Computed values

r²SCAN with spin–orbit coupling + Boltzmann transport with a constant mean free path run on YMg₄Cu [Cmmm, no. 65], after r2SCAN structural relaxation, unit cell with c < a < b (remark: the same calculation in r2SCAN missed its lab check; a component's sign depends on the scattering that is assumed; so anisotropic that a polycrystal's value can lie far from the mean) finished: normal Hall coefficient at 295 K (low field along a, negative for n-type conduction) = -0.348 ×10⁻¹⁰ m³/C, ordinary Hall coefficient R0 at 295 K in a weak field parallel to b (negative for electron-like carriers) = -0.059 ×10⁻¹⁰ m³/C, low-field ordinary RH (295 K, H ∥ c) = -2.99 ×10⁻¹⁰ m³/C, 295 K ordinary Hall coeff. (low field, avg. over directions, − for electrons, + for holes) = -1.13 ×10⁻¹⁰ m³/C
LAK + Boltzmann transport with a constant mean free path run on Hf₃Ir₅B₂ [P4/mbm, no. 127], geometry optimized at the r²SCAN level (remark: the same calculation in r2SCAN missed its lab check; a component's sign depends on the scattering that is assumed; so anisotropic that a polycrystal's value can lie far from the mean; numerically unsure, as it hardly conducts in one direction) finished: normal Hall coefficient at 295 K (low field along a, negative for n-type conduction) = 0.274 ×10⁻¹⁰ m³/C, low-field ordinary RH (295 K, H ∥ c) = -153 ×10⁻¹⁰ m³/C, 295 K ordinary Hall coeff. (low field, avg. over directions, − for electrons, + for holes) = -50.7 ×10⁻¹⁰ m³/C
r²SCAN + Boltzmann transport with a constant mean free path run on LaRh2P2 [P4/nmm], r2SCAN structure (remark: this method missed its lab check; so anisotropic that a polycrystal's value can lie far from the mean) finished: normal Hall coefficient at 295 K (low field along a, negative for n-type conduction) = 5.22 ×10⁻¹⁰ m³/C, low-field ordinary RH (295 K, H ∥ c) = 3.58 ×10⁻¹⁰ m³/C, 295 K ordinary Hall coeff. (low field, avg. over directions, − for electrons, + for holes) = 4.67 ×10⁻¹⁰ m³/C
LAK + Boltzmann transport with a constant mean free path run on La₃HfSb₅ [P6₃/mcm, no. 193], geometry optimized at the r²SCAN level (remark: the same calculation in r2SCAN missed its lab check; without dispersion, so weakly bound layers or chains may lie too far apart; may not be converged; so anisotropic that a polycrystal's value can lie far from the mean) finished: normal Hall coefficient at 295 K (low field along a, negative for n-type conduction) = 14.8 ×10⁻¹⁰ m³/C, low-field ordinary RH (295 K, H ∥ c) = -4.12 ×10⁻¹⁰ m³/C, 295 K ordinary Hall coeff. (low field, avg. over directions, − for electrons, + for holes) = 8.48 ×10⁻¹⁰ m³/C
HSE06 + Boltzmann transport with a constant relaxation time run on CsC8 [P6/mmm], r2SCAN structure (remark: the same calculation in r2SCAN missed its lab check on Hall coefficients for a constant mean free path; so anisotropic that a polycrystal's value can lie far from the mean) finished: normal Hall coefficient at 295 K (low field along a, negative for n-type conduction) = -4.33 ×10⁻¹⁰ m³/C, low-field ordinary RH (295 K, H ∥ c) = 2.42 ×10⁻¹⁰ m³/C, 295 K ordinary Hall coeff. (low field, avg. over directions, − for electrons, + for holes) = -2.08 ×10⁻¹⁰ m³/C
LAK + Boltzmann transport with a constant mean free path run on LaNiPO [P4/nmm, no. 129], geometry optimized at the r²SCAN level (remark: the same calculation in r2SCAN missed its lab check; a component's sign depends on the scattering that is assumed; so anisotropic that a polycrystal's value can lie far from the mean; numerically unsure, as it hardly conducts in one direction) finished: normal Hall coefficient at 295 K (low field along a, negative for n-type conduction) = 0.020 ×10⁻¹⁰ m³/C, low-field ordinary RH (295 K, H ∥ c) = -0.964 ×10⁻¹⁰ m³/C, 295 K ordinary Hall coeff. (low field, avg. over directions, − for electrons, + for holes) = -0.308 ×10⁻¹⁰ m³/C
PBEsol + Boltzmann transport with a constant mean free path run on Zr₅Sn₃ [P6₃/mcm, no. 193], geometry optimized at the r²SCAN level (remark: the same calculation in r2SCAN missed its lab check; a component's sign depends on the scattering that is assumed) finished: normal Hall coefficient at 295 K (low field along a, negative for n-type conduction) = -1.12 ×10⁻¹⁰ m³/C, low-field ordinary RH (295 K, H ∥ c) = 8.67 ×10⁻¹⁰ m³/C, 295 K ordinary Hall coeff. (low field, avg. over directions, − for electrons, + for holes) = 2.15 ×10⁻¹⁰ m³/C
PBEsol + Boltzmann transport with a constant mean free path run on YRhSi [Pnma], r2SCAN structure, axes b < a < c (remark: the same calculation in r2SCAN missed its lab check) finished: normal Hall coefficient at 295 K (low field along a, negative for n-type conduction) = 2.39 ×10⁻¹⁰ m³/C, ordinary Hall coefficient R0 at 295 K in a weak field parallel to b (negative for electron-like carriers) = 2.06 ×10⁻¹⁰ m³/C, low-field ordinary RH (295 K, H ∥ c) = -3.04 ×10⁻¹⁰ m³/C, 295 K ordinary Hall coeff. (low field, avg. over directions, − for electrons, + for holes) = 0.471 ×10⁻¹⁰ m³/C